Compound, Space group, Theory, Formation energy [eV/atom]
TiRh2Al, P4/mmm, r2SCAN meta-GGA, -1.00
calcium osmium arsenide CaOs₂As₂, I4/mmm, RPA@r2SCAN, -0.27